Q: What does PBE0-D3(BJ) give for the gas-phase reaction ZnH(OH) → ZnH + OH?
A: The Zn-O bond distance to the departing ligand in the reactant complex is 1.765 angstrom, the total Mayer-Wiberg bond order to the leaving ligand is 0.40, the relaxed bond force constant k_relaxed for the bond that dissociates is 359 N/m, the Bader fragment charge of the leaving ligand before dissociation is -0.64 e and the D_e to unrelaxed fragments is 429 kJ/mol.

Q: What does ωB97M-V/SMD//B3LYP-D4 give for the attack of aqueous OH⁻ on the SiGe cluster model SiH(GeH3)(SiH3)-SiH3 with cleavage of the Si–Si bond (3 additional explicit water molecules, 1 M etchant, associative mechanism) (remark: this method missed its lab check)?
A: The electronic energy of the pre-reaction complex with respect to the separated reactants is -22.0 kJ/mol, the electronic energy of the Si–O bond-forming first transition state with respect to the separated reactants is -16.9 kJ/mol, the first-intermediate (adduct) electronic energy relative to the free reactants is -41.4 kJ/mol, the electronic energy of transition state 2, where the silicon–silicon bond breaks, relative to infinitely separated reactants is -3.5 kJ/mol, the electronic energy of the second intermediate (bond cleaved, new group on the central atom) relative to the separated reactants is -16.1 kJ/mol and the third-step (H transfer) transition-state electronic energy relative to the reactants at infinite separation is -7.2 kJ/mol.

Q: What does transition-state theory on HSE06-D3(BJ)//r2SCAN+rVV10 give for the reaction O-H* + HfCp(NMe2)3 → O-Hf(C5H5)(NMe2)2* + HNMe2 (HfCp(NMe2)3 = (cyclopentadienyl)tris(dimethylamido)hafnium) at a full inhibitor layer of ethanol (bound by EtOH + OH* → C2H5O* + H2O; 5.9 per nm²), less one molecule per cell, on amorphous HfO2 with 6.7 OH/nm² (1.19 nm² periodic slab, gas held at 10 Pa) (remark: not checked against measurements; one patch of a glass that a learned potential made; with estimated vibrations)?
A: The log10 of the net turnover frequency in s⁻¹ at 150 °C, neglecting competing reactions is -24.4, the log10 of the net turnover frequency in s⁻¹ at 250 °C, neglecting competing reactions is -21.1 and the log10 of the net turnover frequency in s⁻¹ at 350 °C, neglecting competing reactions is -18.9.

Task: estimate the ωB97X-D3(BJ) result for gaseous TaBr2⁺ (triplet, cation of: tantalum dibromide).
Answer: mode 1 harmonic frequency (3 modes sorted low to high) 60 1/cm, mode 2 harmonic frequency (3 modes sorted low to high) 310 1/cm and mode 3 harmonic frequency (3 modes sorted low to high) 336 1/cm

Task: estimate the LAK on r2SCAN geometries result for an In atom (bonded to 5 O; to 6 O without the defect; 2.10 Å from the defect) at an O vacancy (charge +2; the missing O was bonded to 2 In and 2 Zn; nearest metals In at 2.1 Å, Zn at 2.6 Å, Zn at 2.6 Å, In at 2.7 Å and Zn at 3.2 Å) in amorphous In-Zn oxide (In:Zn = 1:3) (remark: such values missed their lab check, which had only other elements; a learned potential made the glass; includes a lasting rearrangement of the glass).
Answer: ¹¹⁵In quadrupolar coupling constant C_Q -270 MHz

Q: What does r2SCAN+rVV10 give for Na incorporated on the Sb sublattice (Na_{Sb}) in rhombohedral diantimony tritelluride?
A: The shortest Na–Te bond length, q = -2 is 3.07 angstrom and the sodium displacement from the lattice site in the -2 charge state is 0.01 angstrom.

Task: estimate the PBEsol ΔSCF on r2SCAN+rVV10 geometries result for a surface Co atom (bonded to 7 Si, and to Al of the adsorbate; 0.6 Å below the adsorbate-free surface's top heavy atom; one of 2 alike) beside reacted AlHMe2 (split into CH3Al (on Co and Si), H (on Co and Si) and CH3 (on Si)) on CoSi2(111) without adsorbates, its outer trilayer consisting of one Co plane between two Si planes (coverage 0.91 × 10¹⁴ cm⁻²) (remark: its lab check passed, but had no case like this; its calibration, in a metal, may not carry over; other products may be lower).
Answer: Fermi-referenced Co 2p3/2 XPS binding energy calibrated to a single measured peak 778.33 eV

Task: estimate the PBEsol on HSE06 geometries result for a vacancy–Si defect pair (V_{Al}–Si_{Al}) in corundum (aluminum(III) oxide) (charge -1, spin 1/2, about C1 symmetry, nucleus: Al with 6 O at 1.84 to 1.99 Å, 1.99 Å from the atom with the most spin) (remark: the isotropic part lacks core polarization).
Answer: isotropic ²⁷Al HFCC -12.5 MHz and b(²⁷Al) = (A_∥ − A_iso)/2 0.47 MHz

Q: What does r2SCAN+rVV10 give for tetragonal (P42/nmc) Hf0.5Zr0.5O2 (clamped to the polar phase's (101) plane at -1% biaxial strain, in its own lowest orientation, one quasi-random Hf16Zr16O64 cell)?
A: The Hf effective coordination number is 6.6, the mean Hf bond length is 2.135 angstrom, the Zr effective coordination number is 6.7, the mean Zr bond length is 2.147 angstrom, the O effective coordination number is 3.3 and the mean O bond length is 2.141 angstrom.

Q: What does ωB97M-V/SMD//B3LYP-D4 give for the first intermediate in the aqueous cleavage of the Zr-N bond of Zr(OH)3-NH2 (a cluster model of the oxidised surface of a nitride of Zr) by H3PO4 (3 further explicit waters, etchant at 1 mol/L, a path on which the metal first binds the new group; at this point: with the bond whole and a new group other than water on the metal)?
A: The Wiberg index of the scissile Zr–N bond to the leaving group is 0.33, the q_IAO(central Zr) is 1.71 e and the IAO charge on the leaving N is -0.80 e.

Task: estimate the r2SCAN result for InAs (F-43m) with Se on 3.12% of the As sites (5.6×10²⁰ cm⁻³) (periodic array of neutral dopants, at the undoped r2SCAN+rVV10 lattice, no spin-orbit coupling) (remark: not checked against measurements; the sampled k-points may miss some valleys).
Answer: E_F − E_CBM 1.318 eV

Task: estimate the r2SCAN+rVV10 on rescaled PBEsol geometries result for the open step along [11-2] on the (111) surface of Cu (Fm-3m) (unreconstructed, one layer high, from the vicinal (465) surface with terraces 12.6 Å wide) (remark: this method missed its lab check).
Answer: step formation energy E_step per unit cell along the step 633 meV and step formation energy β per unit length 144.7 meV/Å